SnSi3C [Imm2], Ga substituting for C (next to 4 Sn), 1 in 10
functional: DFT (PBEsol)
DOS near EF (about ±0.4 eV): 0.115 states/eV per atom

AuIn2 [No. 157], point defect Pt_Au (site 1 of 2), 1 in every 9 substituted
functional: TM
remark: doubtful: it includes the strain energy of another functional's geometry
substitutional energy: -0.84 eV

In4PAsSb2 [No. 156], point defect Bi_As, 1 in every 4 substituted
functional: HSE06 hybrid DFT
remark: doubtful: it includes the strain energy of another functional's geometry
substitutional energy: 0.72 eV

CrFe2Rh3 [No. 65], (010)-oriented surface, 11.2 Å thick
functional: PBEsol+DMFT
largest long-lived d-shell local moment in the paramagnetic state: 2.907 Bohr magnetons
maximum short-time (τ = 0) d-shell moment: 3.360 Bohr magnetons